Simulation summary

Formula; Symmetry; Case; Method; Remark; Frequency of the lowest Γ-point optical mode (negative values denote imaginary frequencies) [cm⁻¹]
Sr2ZnGeN; P21/m; -; DFT-PBEsol; -; 53.85
Cu₂ErLaSi₂; P3̄m1; -; SevenNet-0 (machine-learned potential); -; 70.95
L21 InNi₂U; -; under biaxial strain of +2.4% in the (001) plane; DFT-PBEsol; -; -57.49
InRh₂Mn; P4/mmm; under biaxial strain of +2% in the (001) plane; DFT-r2SCAN; -; 133.8
RbK2Cu3Bi2; R-3m; -; PET-MAD-S 1.6 (machine-learned potential); -; -51.26
Sc2AuAl4Ge2; I4/mmm; -; PET-OMat-S (machine-learned potential); -; 56.88
Ta₂W₂C₃; C2/m; -; MACE-MPA-0 (machine-learned potential); -; 88.16
K₄F₃Br; Pmmm; -; SevenNet-l3i5 (machine-learned potential); -; -53.84
Ga₂CoIr₂FeHf₂; P4̄m2; -; DFT-r2SCAN; doubtful; 97.10
Fe₄Ni₃Co; R3m; -; EAM (force field); -; 42.48
CaCu₂SiSSe₃; Cm; -; DFT-PBEsol; -; 32.53
MoTlF6; Fm-3m; -; MACE-MPA-0 (machine-learned potential); -; 25.16